Calculated properties

The point defect Zr_Cd in wurtzite CdS in No. 186 was studied in r2SCAN+rVV10, where its distance from the Zr atom to its nearest neighbour, S (charge +1) equals 2.49 Å and its displacement of the Zr atom from the lattice site (charge +1) equals 0.07 Å.

Zr_Mo in free-standing monolayer 2H-MoS2 was studied in hybrid DFT (HSE06) (remark: such sites, shapes and spins missed their lab check), where its distance from the Zr atom to its nearest neighbour, S (charge +1) equals 2.51 Å, its Bader charge of the Zr atom (charge +1) equals 1.97 e, its distance from the Zr atom to its nearest neighbour, S (charge 0) equals 2.50 Å, its Bader charge of the Zr atom (charge 0) equals 1.94 e, its net spin moment (charge -1) equals 1 μB and its distance from the Zr atom to its nearest neighbour, S (charge -1) equals 2.49 Å.

the Zr_W-V_S defect pair in a free-standing 2H-WS2 monolayer was studied in hybrid DFT (HSE06) (remark: such sites, shapes and spins missed their lab check), where its distance from the Zr atom to its nearest neighbour, S (charge +1) equals 2.48 Å, its Bader charge of the Zr atom (charge +1) equals 1.85 e, its distance from the Zr atom to its nearest neighbour, S (charge 0) equals 2.47 Å, its Bader charge of the Zr atom (charge 0) equals 1.83 e, its net spin moment (charge -1) equals 1 μB and its distance from the Zr atom to its nearest neighbour, S (charge -1) equals 2.49 Å.